DFT results

r2SCAN run on Au (R-3m, No. 166), neutral O at an interstitial site (Oᵢ), 27 atoms/cell (remark: doubtful) finished: density of states within about 0.4 eV of the Fermi level = 0.234 states/eV per atom
r2SCAN run on WMoCu2Al8 (P312), neutral Cu vacancy (next to 9 Al and 3 Mo), 36-atom cell finished: density of states within about 0.4 eV of the Fermi level = 0.551 states/eV per atom
LDA run on MgPdNiO4 (Imma) finished: density of states within about 0.4 eV of the Fermi level = 0.397 states/eV per atom, spin polarisation near the Fermi level = 29.38 %, largest spin moment on one atom = 1.372 μB
HISS run on Sn₂CuPt₉ (P4/mmm, No. 123), neutral Sn vacancy defect (Vac_Sn), 24 atoms/cell finished: density of states within about 0.4 eV of the Fermi level = 0.576 states/eV per atom
SCAN+rVV10 run on Ni₄Pd₃Cu₃La₂ (Cmmm, No. 65) finished: density of states within about 0.4 eV of the Fermi level = 0.713 states/eV per atom
r²SCAN-L run on Cu₃Hg₃AgPt (Pmmm, No. 47) finished: density of states within about 0.4 eV of the Fermi level = 0.313 states/eV per atom
r²SCAN+SOC run on Zn₄PdIr₂ (I4/mmm, No. 139), Pd-site Ag (Ag_Pd), sublattice concentration 1/4 finished: density of states within about 0.4 eV of the Fermi level = 0.279 states/eV per atom
r2SCAN run on InTi₄C₂P (P-6m2, No. 187) finished: density of states within about 0.4 eV of the Fermi level = 0.461 states/eV per atom
mBEEF run on Fe₃ZrGe₂ (P6₃/mmc, No. 194) finished: density of states within about 0.4 eV of the Fermi level = 0.671 states/eV per atom, spin polarisation near the Fermi level = -16.16 %, largest spin moment on one atom = 2.763 μB
OFR2 run on PtLaAs (P6₃/mmc, No. 194), neutral B at an interstitial site (Bᵢ), 24 atoms/cell finished: density of states within about 0.4 eV of the Fermi level = 0.338 states/eV per atom
HSE03 run on InAu₁₂Sb₃ (Fmm2, No. 42) finished: density of states within about 0.4 eV of the Fermi level = 0.261 states/eV per atom
SOGGA run on CsCl-type RuSi finished: density of states within about 0.4 eV of the Fermi level = 0.148 states/eV per atom
PBEsol run on Ru finished: density of states within about 0.4 eV of the Fermi level = 0.767 states/eV per atom
HISS run on Mo finished: density of states within about 0.4 eV of the Fermi level = 0.416 states/eV per atom
HSE06 run on ZrHg (P4/mmm) finished: density of states within about 0.4 eV of the Fermi level = 0.765 states/eV per atom
LDA run on In₃Rh₄Mg (I4/mmm, No. 139) finished: density of states within about 0.4 eV of the Fermi level = 0.282 states/eV per atom
HSE06 run on Al₂AgSc₂ (P4/mbm, No. 127) finished: density of states within about 0.4 eV of the Fermi level = 0.537 states/eV per atom
r2SCAN run on L12 Pt₃Mn, Pt-site Al (Al_Pt), sublattice concentration 1/24 finished: density of states within about 0.4 eV of the Fermi level = 0.594 states/eV per atom, spin polarisation near the Fermi level = 15.29 %, largest spin moment on one atom = 4.138 μB
HSE06 run on SrPtAgGa2 (Cmme), Cd substituting for Ag, 1 in 6 finished: density of states within about 0.4 eV of the Fermi level = 0.443 states/eV per atom
PBEsol run on Zn₂Ru₂LaC (P4/mmm, No. 123), C-site B (B_C), sublattice concentration 1/4 finished: density of states within about 0.4 eV of the Fermi level = 0.506 states/eV per atom
HSE06 run on Al₄Ti₇NaN₄ (Pm, No. 6), dopants close together finished: density of states within about 0.4 eV of the Fermi level = 0.353 states/eV per atom
r2SCAN run on W3MoCu2Al10 (P4/mmm), Pb substituting for Al (next to 6 Al, 2 Cu, 1 Mo and 3 W), 1 in 20 finished: density of states within about 0.4 eV of the Fermi level = 0.188 states/eV per atom
HISS run on HfNb7C6Si2 (P3m1) finished: density of states within about 0.4 eV of the Fermi level = 0.310 states/eV per atom
r2SCAN run on In₅NiLa₃ (P31m, No. 157), neutral In vacancy defect (Vac_In) (9-fold site), 27 atoms/cell finished: density of states within about 0.4 eV of the Fermi level = 0.515 states/eV per atom
LDA run on CuNiScMg (F-43m, No. 216) finished: density of states within about 0.4 eV of the Fermi level = 0.663 states/eV per atom
HSE06 run on MoWNbTa (Cmm2, No. 35) finished: density of states within about 0.4 eV of the Fermi level = 0.582 states/eV per atom
r2SCAN run on Al₇Cu (Cm, No. 8), Al-site In (In_Al) (next to 8 Al and 4 Cu), sublattice concentration 1/42 finished: density of states within about 0.4 eV of the Fermi level = 0.336 states/eV per atom
MS-B86bl run on Cu₆PdPt (P4/mmm, No. 123), neutral Pd-on-Pt antisite defect (Pd_Pt), 32 atoms/cell finished: density of states within about 0.4 eV of the Fermi level = 0.442 states/eV per atom
PBEsol run on W₅V₃ (P4/mmm, No. 123), neutral W vacancy defect (Va_W) (next to 5 V and 9 W), 32 atoms/cell finished: density of states within about 0.4 eV of the Fermi level = 0.724 states/eV per atom
PBEsol run on TaRh (P4/nmm) finished: density of states within about 0.4 eV of the Fermi level = 0.845 states/eV per atom
PBEsol run on CoIrZr₂ (R-3m, No. 166), neutral Ir vacancy defect (Vac_Ir), 32 atoms/cell finished: density of states within about 0.4 eV of the Fermi level = 0.776 states/eV per atom, net spin moment of the cell = 0.000 μB, largest spin moment on one atom = 1.243 μB
MVS run on NiLaO₂ (P4/mmm, No. 123), La-site Ba (Ba_La), sublattice concentration 1/8 finished: density of states within about 0.4 eV of the Fermi level = 0.140 states/eV per atom, spin polarisation near the Fermi level = 25.16 %